Computed values

Q: What does PBEsol+U give for CuLiS (space group F-43m) (at 4 GPa)?
A: The lowest zone-center optical phonon frequency (negative if imaginary) is 205.4 cm^-1 and the mean electronic dielectric constant ε_∞ is 6.387.

Q: What does LDA give for C15 LaNi2 (+1.5% equibiaxial strain in (111), other strain components zero)?
A: The density of states N(E) averaged over approximately E_F ± 0.2 eV is 0.572 states/eV per atom.